Computed values

Formula  Symmetry  System  Method  Remark  Surface energy [J/m²]
Sc3Rh4Zn  R-3m  (10-10) surface, 5.1 Å film  DFT-HSE06  doubtful: it includes the strain energy of another functional's geometry  1.99
CdSbP  C2  (100) surface, 8.8 Å film  r2SCAN+SOC  doubtful: it includes the strain energy of another functional's geometry  0.50
AuAsO3 (100) surface  C2/m  9.7 Å film  HISS+SOC  doubtful: it includes the strain energy of another functional's geometry  0.54
Hf-Zn compound Hf2Zn3  Cmcm  (001) surface, 4.2 Å film  PET-OMAD-S (machine-learned potential)  -  1.65
Sc-Ni-Cu compound ScNiCu  Cmcm  (100) surface, 3.9 Å film  DFT (LDA)  doubtful: it includes the strain energy of another functional's geometry  2.15
HfTi2C2N  P3m1  (11-20) surface, 6.2 Å film  DFT-HSE06  doubtful: it includes the strain energy of another functional's geometry  3.52
mercury thallium tin iodide HgTl2SnI4  C2/m  (010) surface, 9.3 Å film  MACE-MPA-0 (machine-learned potential)  -  0.09
lithium chromium selenide LiCrSe2  P-3m1  (11-20) surface, 10.9 Å film  DFT-r2SCAN  -  0.86
MoInO4  Cmmm  (010) surface, 10.2 Å film  DFT-r2SCAN  -  0.83
palladium tin antimonide Pd8SnSb2  C2/m  (110) surface, 7.8 Å film  DFT-HSE06  doubtful: it includes the strain energy of another functional's geometry  1.21
Sr-Au-Sn compound Sr3Au2Sn  P4/mmm  (101) surface, 7.2 Å film  SOGGA  doubtful: it includes the strain energy of another functional's geometry  0.75
Sc4AgZn5  P4/mmm  (110) surface, 9.3 Å film  DFT-r2SCAN  -  1.28
Hf-Zr-Mn compound Hf3Zr2Mn  Cmmm  (100) surface, 7.3 Å film  DFT-r2SCAN  -  1.91
nickel copper tin antimonide Ni6Cu3Sn2Sb  P-3m1  (10-10) surface, 10.8 Å film  optPBE-vdW  doubtful: it includes the strain energy of another functional's geometry  1.34
potassium palladium cobalt sulfide K2Pd2CoS4  Fmmm  (110) surface, 7.9 Å film  DFT-HSE06  doubtful: it includes the strain energy of another functional's geometry  0.72
Ti-Rh-Pt compound Ti3RhPt2  P4/mmm  (101) surface, 10.9 Å film  DFT-PBEsol  -  2.48
Sr2Sb2Te (101) surface  I4/mmm  12.5 Å film  SevenNet-l3i5 (machine-learned potential)  -  0.20
Y-Hf-Rh compound Y4HfRh5  P4/mmm  (110) surface, 9.4 Å film  vdW-DF3-opt1  doubtful: it includes the strain energy of another functional's geometry  1.54
RbCdGeAs2  P-1  (010) surface, 15.6 Å film  DFT-HSE06  -  0.25
magnesium actinium rhenium oxide MgAcReO6  P312  (11-20) surface, 7.9 Å film  DFT-PBEsol  -  0.93
PbSnSTe (010) surface  Cm  10.7 Å film  HISS  doubtful: it includes the strain energy of another functional's geometry  0.28
Y-Rh-Zn compound YRhZn  P-62m  (10-10) surface, 18.3 Å film  MACE-MPA-0 (machine-learned potential)  -  1.22
RuOsTe4  P2/m  (110) surface, 9.6 Å film  DFT-PBEsol  -  0.94
Y-Ti-Co compound YTi2Co3  P4/mmm  (110) surface, 4.2 Å film  DFT-PBEsol  -  1.61
Ag3Cu2Al2  R3m  (11-20) surface, 4.2 Å film  EAM (force field)  -  1.29
Y2MnAsO8  I-4m2  (100) surface, 3.5 Å film  optPBE-vdW  doubtful: it includes the strain energy of another functional's geometry  0.78
Mg-Sc-Ga compound MgScGa  P63/mmc  (10-10) surface, 8.2 Å film  MACE-MPA-0 (machine-learned potential)  -  1.37
lanthanum yttrium antimonide La5YSb6  C2/m  (010) surface, 6.8 Å film  DFT-HSE06  doubtful: it includes the strain energy of another functional's geometry  1.07
Sc-Co-Ni compound Sc5CoNi4  P4/mmm  (110) surface, 4.4 Å film  DFT-HSE06  doubtful: it includes the strain energy of another functional's geometry  1.49
Ag-Cu-Al compound AgCuAl4  P3m1  (11-20) surface, 5.7 Å film  r2SCAN+rVV10  doubtful: the cells may differ in a second way, such as a distortion that only some of them made, so their differences needn't come from the stated change  1.19
strontium yttrium copper oxide Sr2YCu3O6  P4/mmm  (101) surface, 3.6 Å film  DFT-HSE06  doubtful: it includes the strain energy of another functional's geometry  0.86
beryllium hafnium silicide BeHfSi  P63/mmc  (11-20) surface, 7.4 Å film  LAK  doubtful: it includes the strain energy of another functional's geometry  2.36